[AsCl<sub>3</sub>(H<sub>2</sub>O)] + Cl⁻ = [AsCl<sub>4</sub>]⁻ + H<sub>2</sub>O in water
functional: r2SCAN-D4/SMD//B3LYP-D4 with 12 explicit outer waters
remark: the same calculation in ωB97M-V/SMD missed its lab check; the method's mean absolute error on like measurements is 1.9 log units; a species often fell apart among outer waters
log10 of the binding constant at 25 °C: -2.7

polar orthorhombic Hf<sub>0.5</sub>Zr<sub>0.5</sub>O<sub>2</sub> (space group 29) with cation-site Y at 6.25% and compensating O vacancies on 1.56% of the O sublattice, coherently strained (111) film, -3% biaxial, disorder represented by one Hf<sub>15</sub>Zr<sub>15</sub>Y<sub>2</sub>O<sub>63</sub> quasirandom cell, single ferroelectric domain, 1-axis long, 3-axis parallel to the fluorite-referenced polarization
functional: PBEsol
remark: not checked against measurements
elastic constant C11: 404 GPa
elastic constant C22: 393 GPa
elastic constant C33: 381 GPa
elastic constant C23: 139 GPa
elastic constant C13: 154 GPa
elastic constant C12: 186 GPa

cubic Pt (No. 225), glide on (111) with slip vector 1/6[11-2], biaxially stretched by 2% in the plane
functional: LDA on r2SCAN geometries
remark: not checked against measurements
unstable stacking fault energy (relaxed only along the normal): 430 mJ/m²
fault energy after the whole slip (relaxed only along the normal): 400 mJ/m²

monoclinic hafnium zirconium oxide HfZrO<sub>4</sub> (No. 7), Hf-site Rh (Rh<sub>Hf</sub>), atomically ordered alloy, global-minimum geometry for each charge state q
functional: r²SCAN
remark: not checked against measurements
transition level above valence band (0/-1): 1.41 eV
pressure coefficient of the transition level's height above the valence band (0/-1): 10 meV/GPa
pressure coefficient of the transition level's depth below the conduction band (0/-1): 3 meV/GPa

transition state in the aqueous cleavage of the Si-H bond of SiH2(GeH3)-H (a cluster model of SiGe) by water, 3 further explicit waters, in pure water, direct path with no adduct; at this point: Si-O forms, Si-H breaks and 4 H transfers
functional: ωB97M-V/SMD//B3LYP-D4
Si-H Wiberg bond order (bond to the leaving group): 0.60
intrinsic atomic orbital charge on the central Si: 0.67 e
intrinsic atomic orbital charge on the leaving H: -0.31 e
Si-O Wiberg bond order (forming bond): 0.45

3C-SiC, vacancy–N complex (V<sub>Si</sub>–N<sub>C</sub>), 3C polytype, charge 0, spin 3/2, about C3v symmetry, nucleus: N with 3 Si at 1.78 Å, part of the defect, 3.45 Å from the atom with the most spin
functional: PBEsol on HSE06 geometries
remark: a state with opposed spins is lower; not HSE06's ground state
isotropic ¹⁴N hyperfine coupling a: 3.29 MHz
axial ¹⁴N hyperfine coupling b (A∥ = a + 2b): 1.50 MHz
quadrupole coupling eQVzz/h of ¹⁴N: -1.76 MHz
net spin on the atom (in its Voronoi cell): 0.094 electrons

low quartz (SiO<sub>2</sub>), Si-site Cr (Cr<sub>Si</sub>), charge -2, spin 2, about C2 symmetry, nucleus: Si with 4 O at 1.55 to 1.65 Å, 3.12 Å from the atom with the most spin, mean of 2 alike
functional: HSE06
net spin on the atom (in its Voronoi cell): 0.006 electrons
net s spin on the atom (in its PAW sphere): 0.002 electrons
net p spin on the atom (in its PAW sphere): 0.002 electrons
net d spin on the atom (in its PAW sphere): 0.002 electrons

C diffusing along a symmetric Σ5 (310)[001] tilt boundary in BCC niobium
functional: r²SCAN
remark: this method missed its lab check
segregation energy from its most stable site in bulk Nb (negative if bound): -1.08 eV

single W atom on freestanding 1H-MoTe<sub>2</sub> monolayer with an Te divacancy formed by removing the top and bottom Te atoms of one column, at the saddle point for penetration through the sheet
functional: r2SCAN+rVV10
remark: the top is a crossing of two electronic states
deformation energy of the sheet: 2.59 eV

cubic In<sub>2</sub>O<sub>3</sub>, In-site Na (Na<sub>In</sub>), charge -1, spin 1/2, on the In site with 6 O at a mean 2.18 Å, about C1 symmetry, nucleus: In with 6 O at 2.08 to 2.40 Å, 2.4 Å from the atom with the most spin
functional: DD-PBE0 on HSE06 geometries
remark: this charge is never the stable one; the isotropic part lacks core polarization
isotropic ¹¹⁵In hyperfine coupling a: -214 MHz
axial ¹¹⁵In hyperfine coupling b (A∥ = a + 2b): 2.96 MHz

gaseous CuCl(NCMe), name: (acetonitrile)chlorocopper
functional: binary-encounter-Bethe (BEB) theory on Hartree-Fock orbitals with an ωB97M-V threshold
remark: not checked against measurements; its ionization threshold is unsure; Hartree-Fock's electronic state may differ from DFT's
electron-impact ionization rate coefficient (Maxwellian electrons, kT = 2 eV): 5.3e-16 m³/s
electron-impact ionization rate coefficient (Maxwellian electrons, kT = 3 eV): 3.3e-15 m³/s
electron-impact ionization rate coefficient (Maxwellian electrons, kT = 5 eV): 1.8e-14 m³/s
electron-impact ionization rate coefficient (Maxwellian electrons, kT = 10 eV): 8.2e-14 m³/s

cyclo[CCCH<sub>2</sub>CH<sub>2</sub>CCHCH<sub>2</sub>CH](ads) on Ru(0001)
functional: rev-vdW-DF2
shortest bond from adsorbate C to surface Ru: 2.05 Å
longest C-C bond length within the adsorbate: 1.55 Å

amorphous InGaZnO4 of low density (5.24 g/cm³), Ga atom (bonded to 4 O; 3.29 Å from the defect) at an O vacancy (charge 0; the missing O was bonded to 1 In and 2 Zn; nearest metals In at 1.7 Å, Zn at 1.7 Å, Zn at 2.9 Å, Ga at 3.1 Å and Ga at 3.3 Å)
functional: LAK on r2SCAN geometries
remark: such values missed their lab check; a learned potential made the glass
quadrupole coupling C_Q of ⁷¹Ga: -9.7 MHz

gas-phase reaction Sn(tBu)(NMe2)3 → SnH(NMe2)3 + Me2C=CH2
functional: PBE0-D3(BJ)
remark: not checked against measurements
activation enthalpy at 298 K (one step): 295.1 kJ/mol
activation entropy at 298 K and 1 bar (one step): -3 J/(mol K)

diamond cubic Si (Fd-3m), Al on Si's site next to Zn on Si's site, charge -1, atom: Si with 1 Zn at 2.32 Å and 3 Si at 2.33 to 2.37 Å, 2.3 Å from the defect
functional: HSE06 ΔSCF on r2SCAN geometries
remark: such values missed their lab check; one k-point can split like atoms by about 0.3 eV; the frozen core may make Si's shifts 10 to 20% too large
core-level Si 2p binding-energy shift (relative to the perfect crystal): -0.87 eV

aqueous oxidation of the Si-Si bond of Si(OH)3-SiH3 (a cluster model of silicon) by H2O2 with H3O⁺, extra explicit H2O: 3, etchant: 1 M and preassociated, oxidation: multistep
functional: ωB97M-V/C-PCM//B3LYP-D4
remark: this method missed its lab check
Gibbs energy barrier at 25 °C (largest rise from the reactants or any minimum reached first): 91.5 kJ/mol
log10 of the Eyring rate per bond in s⁻¹ (25 °C, 1 mol/L of preassociated etchant): -3.2